Calculated properties

1. CH3NC(CH3)O adsorbed on Ni(111): optB88-vdW//rev-vdW-DF2 (remark: the same calculation in rev-vdW-DF2 missed its lab check) formation energy (gas-phase reference states: CH4, NH3, H2O, H2) 2.09 eV
2. chlorine interstitial defect in a-In-Ga-O, In/Ga = 1/5, vs. ½Cl2, Fermi level set to the CB edge, relaxed site structure for q = -1: twofold-coordinated chloride, r(Cl–Ga) = 2.27 Å and 2.60 Å: HSE06 (relaxed in HSE06) (remark: a learned potential made the glass; not checked against measurements; one site in one model) defect formation energy E^f[X^q] for q = -1 -0.20 eV
3. V_O defect in the interface region of a-Al2O3 on a-In3GaZn2O8, at a depth of 2.3 Å in amorphous In3GaZn2O8 from interface 1, with 2 Ga and 1 Zn nearest neighbors, EF = E_VBM of a-In3GaZn2O8, relative to molecular O2: r²SCAN (remark: one site in one model; includes a wider rearrangement of the stack; not converged with the cell's size; a lower structure may be missing; not checked against measurements) E^f (q = +2) -0.01 eV
4. interstitial O in amorphous In-Zn oxide (In:Zn = 2:1), at a site where it rests at charge 0 as a peroxide ion, with O bonded to In at 2.11 Å, In at 2.23 Å, and O bonded to Zn at 1.97 Å, In at 2.20 Å, Fermi level at the conduction band minimum, against ½O2: HSE (remark: a learned potential made the glass; not checked against measurements, and a related check on crystals missed; one site in one model) defect formation energy E^f[X^q] for q = 0 0.71 eV, defect formation energy E^f[X^q] for q = -2 0.00 eV
5. OSiO adsorbed on Al-terminated θ-CuAl2(001): r2SCAN+rVV10//rev-vdW-DF2 (remark: the same calculation in rev-vdW-DF2 missed its lab check; the surface itself rearranges) reaction energy to form it from the gases H2O, SiH4 and H2 -3.16 eV
6. oxygen interstitial defect in a-Ga-Zn-O, Ga/Zn = 5/1, peroxide dumbbell when relaxed at charge 0, O–Ga bonds of 1.93/1.95 Å at one end and 2.02/2.04 Å at the other, εF at CBM, vs. ½O2: HISS (remark: a learned potential made the glass; not checked against measurements, and a related check on crystals missed; a single hole may be bound too weakly; one site in one model; includes a lasting rearrangement of the glass) defect formation energy E^f[X^q] for q = -1 -1.14 eV
7. N on O's site in amorphous In-Ga-Zn oxide (In:Ga:Zn = 2:1:2), at an O site originally bonded to Ga at 1.90 Å, Zn at 2.05 Å, Zn at 2.05 Å, Zn at 2.05 Å, Fermi level at the conduction band minimum, against ½N2 and ½O2: DD-PBE0 (remark: a learned potential made the glass; not checked against measurements, and a related check on crystals missed; one site in one model) defect formation energy E^f[X^q] for q = +1 4.49 eV, defect formation energy E^f[X^q] for q = -1 3.61 eV
8. RhO(CH2CHCH2) on Rh(211): rev-vdW-DF2 (remark: this method missed its lab check) E_form using solid Rh and CH4, H2O and H2 gases as references 1.99 eV